Simulation summary

Within r2SCAN+rVV10, NbV3Se2S6 (Pmm2) is found to have a states at the Fermi level of 0.12 per eV per atom.

Within r2SCAN, Ga<sub>2</sub>InSc<sub>2</sub> (P4/mbm) is found to have a states at the Fermi level of 0.55 per eV per atom.

Within r2SCAN, Ag<sub>3</sub>PdSr (P2<sub>1</sub>/m) is found to have a states at the Fermi level of 0.30 per eV per atom.

Tc<sub>2</sub>YbO<sub>8</sub> (P-3m1) was studied in r2SCAN+rVV10, where its states at the Fermi level equals 0.36 per eV per atom.

Within r2SCAN, SnTiSb (Fddd) is found to have a states at the Fermi level of 0.52 per eV per atom.

La2Au4GeBi (P-3m1) was studied in r2SCAN, where its states at the Fermi level equals 0.40 per eV per atom.

Mn7Sn(PO4)12 (P1) was studied in r2SCAN+U, where its states at the Fermi level equals 0.30 per eV per atom.

Bi<sub>2</sub>LaO<sub>6</sub> (P-31m) was studied in r2SCAN, where its states at the Fermi level equals 0.41 per eV per atom.

Within r2SCAN, Cu8Au2Ga (P-1) is found to have a states at the Fermi level of 0.29 per eV per atom.

CuPd<sub>2</sub>Co (R-3m) was studied in r2SCAN, where its states at the Fermi level equals 0.85 per eV per atom.

Within r2SCAN, AgGa2Al (P3m1) is found to have a states at the Fermi level of 0.37 per eV per atom.

Within r2SCAN, In<sub>2</sub>Rh<sub>4</sub>La<sub>3</sub> (C2/m) is found to have a states at the Fermi level of 0.60 per eV per atom.

CrFe2AlC (P4/mmm) was studied in r2SCAN, where its states at the Fermi level equals 0.49 per eV per atom.

Within r2SCAN+rVV10, Ba2AsTe5 (Cm) is found to have a states at the Fermi level of 0.28 per eV per atom.

Within r2SCAN, Ga<sub>2</sub>Rh<sub>4</sub>NiMn (P4/mmm) is found to have a states at the Fermi level of 0.28 per eV per atom.

Ga<sub>2</sub>In<sub>2</sub>Sc<sub>5</sub> (Cmce) was studied in r2SCAN, where its states at the Fermi level equals 0.78 per eV per atom.

Zr<sub>4</sub>Hf<sub>3</sub> (P6<sub>3</sub>/m) was studied in r2SCAN, where its states at the Fermi level equals 0.72 per eV per atom.

Ir<sub>3</sub>Ni<sub>3</sub>Zr<sub>2</sub> (Pmmm) was studied in r2SCAN, where its states at the Fermi level equals 0.47 per eV per atom.

Pd<sub>2</sub>RhSc<sub>8</sub> (C2/m) was studied in r2SCAN, where its states at the Fermi level equals 0.87 per eV per atom.

Sn<sub>2</sub>Ni<sub>2</sub>La (P2<sub>1</sub>/m) was studied in r2SCAN, where its states at the Fermi level equals 0.61 per eV per atom.

Mg<sub>2</sub>ScBa (P4/mmm) was studied in r2SCAN, where its states at the Fermi level equals 0.84 per eV per atom.

Within r2SCAN, AgAu3Zn6 (P21/m) is found to have a states at the Fermi level of 0.24 per eV per atom.

Within r2SCAN, YIrGa3 (Pm-3m) is found to have a states at the Fermi level of 0.40 per eV per atom.

Cu2AlGeTe4 (I-42m) was studied in r2SCAN+rVV10, where its states at the Fermi level equals 0.33 per eV per atom.